Computed values

Experiment gives ZnSiO3 (amorphous) a refractive index of 1.65 (at 589 nm). At the GGA-PBEsol level, ZnSiO3 [R3c] shows an extinction coefficient at 193 nm of 0.288, a long-wavelength refractive index (mean over directions) of 2.006 and a birefringence (extraordinary less ordinary index) of -0.024.